r2SCAN-D4//ωB97X-D3(BJ) gives the gas-phase dissociative ionization e⁻ + BMe2(OPh) → BMe(OPh)⁺ + CH3 + 2 e⁻ (remark: not checked against measurements) a 0 K thermochemical threshold energy of 9.94 eV.
ωB97M-V/C-PCM//B3LYP-D4 predicts that the aqueous cleavage of the Si-O bond of Si(OSiH3)F2-OSiH3 (a cluster model of SiO2) by OH⁻ (2 further explicit waters, etchant at 1 mol/L, associative path) (remark: this method missed its lab check) has a Δ‡G at 25 °C (greatest increase from the reactants or any preceding local minimum) of 60.3 kJ/mol and a log10 of the Eyring rate constant per bond (s⁻¹) at 25 °C and 1 M etchant of 2.2.
r2SCAN on HSE06 geometries predicts that iridium substituting for aluminum in AlN (aluminum nitride) (charge -2, spin 1, about C3v symmetry, nucleus: Al with 4 N at 1.84 to 1.92 Å, 2.76 Å from the atom with the most spin, mean of 3 alike) has a ²⁷Al C_Q of -4.48 MHz and a Voronoi atomic spin population ρ of 0.017 electrons.
optB88-vdW//rev-vdW-DF2 predicts that the transfer of one hydrogen atom from C2H2* to the surface, leaving CHC*, on Al/Ir-terminated IrAl(110) at an initial coverage of 15.6 Al* per nm² (lateral cell area: 1.02 nm²) (remark: the same calculation in rev-vdW-DF2 missed its lab check on clean surfaces' barriers) has an activation barrier relative to the adsorbed reactant of 1.78 eV, a reverse reaction barrier with respect to separately adsorbed products of 0.91 eV, an E_a,app (from the gas-phase reactant) of -0.37 eV and an E_TS(covered) − E_TS(clean), both relative to the gas phase of 0.49 eV.
rev-vdW-DF2//r2SCAN+rVV10 predicts that the etch step (*Ge)GeF3 + H(g) → *Ge• + GeHF3(g) (H• breaking the last Ge-Ge back bond) on Ge(111) with one H bonded to every outermost Ge atom (A = 1.25 nm² per surface cell) (remark: not checked against measurements) has a reaction energy from the separated reactants to the separated products of -0.90 eV, a reaction energy from the separated reactants to the adsorbed products, before desorption of -1.12 eV and a desorption energy of the volatile product of 0.23 eV.
rev-vdW-DF2 gives a MgBr2-on-ZrSe2 parallel bilayer in AbC CaB stacking (sites lettered from the bottom, anions in capitals) (stacking written from the bottom layer up, anion sites capitalized, lattice mismatch fully accommodated by strain) (remark: not checked against measurements; sensitive to the choice of valence shells) a stacking energy relative to AbC AbC of 64.83 meV per unit cell and a vertical separation between the closest atomic planes of neighboring layers of 3.738 Å.
r2SCAN meta-GGA predicts that MgF2 (magnesium fluoride) (space group P42/mnm, No. 136) (rutile-type structure, shear on (001) along [010], other stresses relaxed) (remark: not checked against measurements; the crystal gives way abruptly) has a shear strain (engineering) at peak stress of 35 %.
r2SCAN meta-GGA predicts that ZnS in the cubic F-43m structure with 1.56% of the S atoms replaced by I (4.0×10²⁰ cm⁻³) (neutral dopants in a periodic supercell, undoped r2SCAN lattice parameters, without SOC) (remark: the same calculation in HSE06 missed its lab check) has an E_F relative to the VB edge of 3.422 eV, an optical band gap widening of 0.780 eV, an optical (conductivity) effective mass of electrons of 0.362 m0 and a ħω_p of 1.23 eV.
r2SCAN+rVV10//rev-vdW-DF2 predicts that cleavage of SiHCl3* into SiCl3* and H* on NiSi(111) with Ni/Si termination and 1.9 preadsorbed EtCp per nm² (lateral cell area: 1.54 nm²) (remark: the same calculation in rev-vdW-DF2 missed its lab check on clean surfaces' barriers; any barrier to entering the layer is left out; the saddle is mainly another motion than the bond's breaking) has an E_a,app (from the gas-phase reactant) of -0.23 eV.
HSE06 hybrid DFT predicts that Y on Zr's site next to Y on Zr's site in ZrSiO4 (space group I41/amd) (charge -1, spin 1/2, about Cs symmetry, nucleus: O with 1 Si at 1.61 Å, 1 Y at 2.23 Å and 1 Zr at 2.23 Å, 2.97 Å from the atom with the most spin, mean of 2 alike) has an oxygen-17 hyperfine interaction tensor eigenvalue closest to zero of 0.47 MHz, a ¹⁷O A-tensor eigenvalue of intermediate magnitude of 0.61 MHz, a principal component of A(¹⁷O) with the largest absolute value of -11.9 MHz and a core correction A_1c to the ¹⁷O Fermi-contact hyperfine coupling of 3.25 MHz.
ωB97X-D3(BJ) gives the gas-phase oxidative-addition pathway from RhCl(CO) + HF to RhHClF(CO) a q_Hirshfeld(Rh) in the product of 0.52 e.
r2SCAN+rVV10 predicts that the band of the bend of OH bonded to two Al (mixed with the bend of OH bonded to two Al and Mo; the highest in wavenumber of 7 such; one mode per cell) at the reacting site before the step O-H* + (O)2MoF4* → (O)3MoF3* + HF (earlier: MoF6 binds at O-H and loses F as HF, then the grafted group loses F as HF to another O-H) on OH-terminated α-Al2O3(0001) with 15.3 bridging OH nm⁻² (A_cell = 1.4 nm²) (remark: not checked against measurements) has a surface-normal component of the infrared intensity per cell of 1.0 km/mol.